First-principles data

C3H3F3LiNO3S in P21/c was studied in r²SCAN+rVV10, where its mean net atomic charge of Li from Bader analysis equals 0.91 e, its mean net atomic charge of C from Bader analysis equals 0.97 e, its mean net atomic charge of O from Bader analysis equals -1.42 e, its mean net atomic charge of N from Bader analysis equals -1.40 e, its mean net atomic charge of H from Bader analysis equals 0.12 e and its mean net atomic charge of S from Bader analysis equals 3.51 e. ZrCrSi2 in Immm was studied in r2SCAN, where its mean net atomic charge of Zr from Bader analysis equals 1.48 e, its mean net atomic charge of Cr from Bader analysis equals 0.31 e and its mean net atomic charge of Si from Bader analysis equals -0.90 e. MgMoFe4 in F-43m was studied in r2SCAN, where its mean net atomic charge of Mg from Bader analysis equals 1.58 e, its mean net atomic charge of Mo from Bader analysis equals 0.03 e and its mean net atomic charge of Fe from Bader analysis equals -0.40 e. Within r2SCAN, Y2Au3Si in Pmm2 is found to have a mean net atomic charge of Y from Bader analysis of 1.83 e, a mean net atomic charge of Au from Bader analysis of -1.17 e and a mean net atomic charge of Si from Bader analysis of -0.14 e. LaY3Co2 in C2/m was studied in r2SCAN, where its mean net atomic charge of La from Bader analysis equals 0.70 e, its mean net atomic charge of Y from Bader analysis equals 0.79 e and its mean net atomic charge of Co from Bader analysis equals -1.53 e. La2MgNiO6 in C2/m was studied in r²SCAN+U, where its mean net atomic charge of La from Bader analysis equals 2.15 e, its mean net atomic charge of Mg from Bader analysis equals 1.75 e, its mean net atomic charge of Ni from Bader analysis equals 1.56 e and its mean net atomic charge of O from Bader analysis equals -1.27 e. Within r²SCAN+rVV10, RbTmSnBr6 in P312 is found to have a mean net atomic charge of Rb from Bader analysis of 0.86 e, a mean net atomic charge of Tm from Bader analysis of 2.04 e, a mean net atomic charge of Sn from Bader analysis of 1.22 e and a mean net atomic charge of Br from Bader analysis of -0.69 e. Ta3W13 in Amm2 was studied in r2SCAN, where its mean net atomic charge of Ta from Bader analysis equals 0.70 e and its mean net atomic charge of W from Bader analysis equals -0.16 e. Within r²SCAN+rVV10, Cs3K2CuP2 in R-3m is found to have a mean net atomic charge of Cs from Bader analysis of 0.65 e, a mean net atomic charge of K from Bader analysis of 0.73 e, a mean net atomic charge of Cu from Bader analysis of -0.13 e and a mean net atomic charge of P from Bader analysis of -1.64 e. Within r²SCAN+rVV10, GaSeBr7 in Pc is found to have a mean net atomic charge of Ga from Bader analysis of 1.40 e, a mean net atomic charge of Se from Bader analysis of 0.80 e and a mean net atomic charge of Br from Bader analysis of -0.31 e. Within r²SCAN+rVV10, CsRbTl2Cl4 in P2/m is found to have a mean net atomic charge of Cs from Bader analysis of 0.84 e, a mean net atomic charge of Rb from Bader analysis of 0.86 e, a mean net atomic charge of Tl from Bader analysis of 0.73 e and a mean net atomic charge of Cl from Bader analysis of -0.79 e. Ta6VRu5 in Cmmm was studied in r2SCAN, where its mean net atomic charge of Ta from Bader analysis equals 0.99 e, its mean net atomic charge of V from Bader analysis equals 0.36 e and its mean net atomic charge of Ru from Bader analysis equals -1.27 e. Within r²SCAN+rVV10, Na2Sn3Te6 in C2/m is found to have a mean net atomic charge of Na from Bader analysis of 0.83 e, a mean net atomic charge of Sn from Bader analysis of 0.86 e and a mean net atomic charge of Te from Bader analysis of -0.71 e. LiSr3SbO6 in R-3c was studied in r2SCAN, where its mean net atomic charge of Li from Bader analysis equals 0.91 e, its mean net atomic charge of Sr from Bader analysis equals 1.60 e, its mean net atomic charge of Sb from Bader analysis equals 2.96 e and its mean net atomic charge of O from Bader analysis equals -1.44 e. K6Br5F in C2/m was studied in r²SCAN+rVV10, where its mean net atomic charge of K from Bader analysis equals 0.84 e, its mean net atomic charge of Br from Bader analysis equals -0.83 e and its mean net atomic charge of F from Bader analysis equals -0.89 e. Li2ReCl6 in R-3 was studied in r²SCAN+rVV10, where its mean net atomic charge of Li from Bader analysis equals 0.91 e, its mean net atomic charge of Re from Bader analysis equals 1.82 e and its mean net atomic charge of Cl from Bader analysis equals -0.61 e. C23H40N2O5 in P1 was studied in r²SCAN+rVV10, where its mean net atomic charge of C from Bader analysis equals 0.30 e, its mean net atomic charge of H from Bader analysis equals 0.05 e, its mean net atomic charge of O from Bader analysis equals -1.22 e and its mean net atomic charge of N from Bader analysis equals -1.30 e. CuAuAl in I4mm was studied in r2SCAN, where its mean net atomic charge of Cu from Bader analysis equals -0.33 e, its mean net atomic charge of Au from Bader analysis equals -1.52 e and its mean net atomic charge of Al from Bader analysis equals 1.85 e. Ta2WMo8 in C2/m was studied in r2SCAN, where its mean net atomic charge of Ta from Bader analysis equals 0.47 e, its mean net atomic charge of W from Bader analysis equals -0.14 e and its mean net atomic charge of Mo from Bader analysis equals -0.10 e. Within r²SCAN+rVV10, Cs3LaBr6 in C2/c is found to have a mean net atomic charge of Cs from Bader analysis of 0.85 e, a mean net atomic charge of La from Bader analysis of 2.00 e and a mean net atomic charge of Br from Bader analysis of -0.76 e. Rb2BaCeS4 in Imma was studied in r²SCAN+rVV10, where its mean net atomic charge of Rb from Bader analysis equals 0.80 e, its mean net atomic charge of Ba from Bader analysis equals 1.45 e, its mean net atomic charge of Ce from Bader analysis equals 1.98 e and its mean net atomic charge of S from Bader analysis equals -1.26 e. La8RuRh2Pt in P2/m was studied in r2SCAN, where its mean net atomic charge of La from Bader analysis equals 1.05 e, its mean net atomic charge of Ru from Bader analysis equals -2.10 e, its mean net atomic charge of Rh from Bader analysis equals -2.07 e and its mean net atomic charge of Pt from Bader analysis equals -2.16 e. Within r²SCAN+rVV10, Rb2HgBr3Cl in Immm is found to have a mean net atomic charge of Rb from Bader analysis of 0.87 e, a mean net atomic charge of Hg from Bader analysis of 0.81 e, a mean net atomic charge of Br from Bader analysis of -0.63 e and a mean net atomic charge of Cl from Bader analysis of -0.66 e. Within r2SCAN, TiCrC in P-62m is found to have a mean net atomic charge of Ti from Bader analysis of 1.40 e, a mean net atomic charge of Cr from Bader analysis of 0.41 e and a mean net atomic charge of C from Bader analysis of -1.80 e. Within r2SCAN, YNi2Ga2 in I4/mmm is found to have a mean net atomic charge of Y from Bader analysis of 1.75 e, a mean net atomic charge of Ni from Bader analysis of -0.81 e and a mean net atomic charge of Ga from Bader analysis of -0.06 e. Within r2SCAN, Y4CuAl12 in Im-3m is found to have a mean net atomic charge of Y from Bader analysis of 1.35 e, a mean net atomic charge of Cu from Bader analysis of -2.03 e and a mean net atomic charge of Al from Bader analysis of -0.28 e. Within r2SCAN, Ba2CaF6 in Immm is found to have a mean net atomic charge of Ba from Bader analysis of 1.71 e, a mean net atomic charge of Ca from Bader analysis of 1.72 e and a mean net atomic charge of F from Bader analysis of -0.86 e. Within r2SCAN, Y2Pt4SnGe3 in P-4m2 is found to have a mean net atomic charge of Y from Bader analysis of 1.83 e, a mean net atomic charge of Pt from Bader analysis of -1.21 e, a mean net atomic charge of Sn from Bader analysis of 0.63 e and a mean net atomic charge of Ge from Bader analysis of 0.18 e. Within r2SCAN, Mg7Al10 in R-3m is found to have a mean net atomic charge of Mg from Bader analysis of 1.44 e and a mean net atomic charge of Al from Bader analysis of -1.01 e. Within r2SCAN, Na2PdTeO6 in P-31c is found to have a mean net atomic charge of Na from Bader analysis of 0.89 e, a mean net atomic charge of Pd from Bader analysis of 1.48 e, a mean net atomic charge of Te from Bader analysis of 3.36 e and a mean net atomic charge of O from Bader analysis of -1.10 e. Within r²SCAN+rVV10, KGa3I8 in C2/m is found to have a mean net atomic charge of K from Bader analysis of 0.86 e, a mean net atomic charge of Ga from Bader analysis of 0.90 e and a mean net atomic charge of I from Bader analysis of -0.45 e. Within r²SCAN+rVV10, Sr8Bi3AsI4 in R-3m is found to have a mean net atomic charge of Sr from Bader analysis of 1.43 e, a mean net atomic charge of Bi from Bader analysis of -1.96 e, a mean net atomic charge of As from Bader analysis of -2.06 e and a mean net atomic charge of I from Bader analysis of -0.88 e.